Calculated properties

Compound	Space group	Theory	net moment μ_net of the free-standing layer [μB per formula unit]	Monolayer thickness between outermost atomic centers [Å]	Layer strain upon isolation from the bulk [%]	Repeat distance per layer in the bulk [Å]	Nearest atom-pair distance across the interlayer gap [Å]
BaSrCuGe	R3m	r2SCAN+rVV10	0.91	4.03	1.1	8.46	4.95